DFT results

When CaTl₃(311) (Pm3̄m, No. 221) (film thickness 7.2 Å) is calculated with HSE06, the D(E) averaged from about 0.2 eV below to about 0.2 eV above EF is 0.524 states/eV per atom.